Computed values

r²SCAN+rVV10 run on bare TiN(100), reaction Si(nPr)(OMe)3 → C6H15O3Si* + H* (by C-H scission, with the H going to the surface's N; Si(nPr)(OMe)3 = trimethoxy(propyl)silane), 1.16 nm² cell finished: H-N distance of the bond formed in the reaction, in the product geometry = 1.03 Å
r²SCAN+rVV10 run on amorphous Si3N4 with 4.3 NH2 and 4.3 NH per nm², reaction HCOOH → O2CH* + H* (by O-H scission, opening one of the surface's Si-N bonds), 1.16 nm² cell (remark: its edge-sharing tetrahedra may be unusually reactive; one patch of a glass that a learned potential made; the slab has a lower form) finished: H-N distance of the bond formed in the reaction, in the product geometry = 1.02 Å, O-Si distance of the bond formed in the reaction, in the product geometry = 1.71 Å